DFT results

Crystal	Space group	System	Functional	Remark	Result	experiment
Zr6BiSb	Pm-3	V_Sb⁰, 32-atom host supercell	r2SCAN+SOC	-	electronic density of states near the Fermi level (within about 0.4 eV) 1.233 states/eV per atom	-
Mo2VSnS8	Imm2	-	rVV10	-	electronic density of states near the Fermi level (within about 0.4 eV) 0.275 states/eV per atom; spin polarization P close to the Fermi level 25.06 %; largest single-site spin moment (m_max) 1.021 μB	-
TaSi3C4	Amm2	-	MS-B86bl	-	electronic density of states near the Fermi level (within about 0.4 eV) 0.259 states/eV per atom	-
In4Bi3	R-3	C_i⁰, 28-atom host supercell	SG4	-	electronic density of states near the Fermi level (within about 0.4 eV) 0.472 states/eV per atom	-
Ba2IrO4	I4/mmm	Cs substituting for Ba, 25% Cs	WC+SOC	-	electronic density of states near the Fermi level (within about 0.4 eV) 0.512 states/eV per atom	-
Ta3Si5C8	Pm	neutral Ta vacancy (site 2 of 3), 32-atom cell	r²SCAN	-	electronic density of states near the Fermi level (within about 0.4 eV) 0.188 states/eV per atom	-
NbTaGe2Sb2	P4mm	-	r²SCAN	-	electronic density of states near the Fermi level (within about 0.4 eV) 0.246 states/eV per atom	-
Nb5Pt4Cu	P4/mmm	-	optB86b-vdW	-	electronic density of states near the Fermi level (within about 0.4 eV) 0.759 states/eV per atom	-
YScAg4	P4/mmm	Hf_Y, 1-in-4 replacement	GGA-PBEsol	-	electronic density of states near the Fermi level (within about 0.4 eV) 0.408 states/eV per atom	-
Sr2Pt3Al4Ge	P-4m2	Zn_Ge, 1-in-4 replacement	r²SCAN	-	electronic density of states near the Fermi level (within about 0.4 eV) 0.462 states/eV per atom	-
WAlO4	Cmmm	-	r²SCAN	-	electronic density of states near the Fermi level (within about 0.4 eV) 0.163 states/eV per atom	-
Ca3Pd2Au	Cmmm	-	r2SCAN+SOC	-	electronic density of states near the Fermi level (within about 0.4 eV) 0.344 states/eV per atom	-
Au6In	P4/mmm	Cd substituting for In, 1 in 4	LDA	doubtful: the k-mesh, or the interpolation on it, may be too coarse	electronic density of states near the Fermi level (within about 0.4 eV) 0.303 states/eV per atom	-
Mg2RhCoSb2	C2/c	-	GGA-PBEsol	-	electronic density of states near the Fermi level (within about 0.4 eV) 0.570 states/eV per atom; spin polarization P close to the Fermi level -2.33 %; largest single-site spin moment (m_max) 0.830 μB	-
Ti4CoCu3	I4mm	-	HSE	-	electronic density of states near the Fermi level (within about 0.4 eV) 0.544 states/eV per atom	-
PtSbSe	P3m1	Mo substituting for Sb, 1 in 9	r2SCAN+D3(BJ)+SOC	-	electronic density of states near the Fermi level (within about 0.4 eV) 0.374 states/eV per atom	-
Hf3Pt2PdZnIn2	Cm	Zn_Hf⁰ (13-fold site), 27-atom host supercell	r²SCAN	doubtful: a label or description may not fit the structure that was computed	electronic density of states near the Fermi level (within about 0.4 eV) 0.403 states/eV per atom	-
NbWTi2O8	Pmmm	-	LDA	-	electronic density of states near the Fermi level (within about 0.4 eV) 0.551 states/eV per atom	-
Mg6FeO8	Fm-3m	-	optB88-vdW	-	electronic density of states near the Fermi level (within about 0.4 eV) 0.268 states/eV per atom; spin polarization P close to the Fermi level -99.94 %; largest single-site spin moment (m_max) 1.724 μB	-
V3Al	Pm-3n	Sn_Al, 1-in-8 replacement	optB88-vdW	-	electronic density of states near the Fermi level (within about 0.4 eV) 1.472 states/eV per atom	-
LaTaGe	P4/nmm	-	rev-vdW-DF2	-	electronic density of states near the Fermi level (within about 0.4 eV) 0.753 states/eV per atom	-
Au2Cu3	R-3m	neutral Au vacancy, 35-atom cell	r2SCAN+SOC	-	electronic density of states near the Fermi level (within about 0.4 eV) 0.281 states/eV per atom	-
HfTi3C2	P-3m1	Mn substituting for Hf, 25% Mn	mBEEF	-	electronic density of states near the Fermi level (within about 0.4 eV) 0.752 states/eV per atom; spin polarization P close to the Fermi level -0.61 %; total magnetic moment per cell 3.003 μB; largest single-site spin moment (m_max) 2.792 μB	-
FeCo	Pmma	-	EV93	-	electronic density of states near the Fermi level (within about 0.4 eV) 1.471 states/eV per atom; spin polarization P close to the Fermi level -26.56 %; largest single-site spin moment (m_max) 2.401 μB	FeCo (Pm-3m): ordered moment 2.9 μB (for Fe)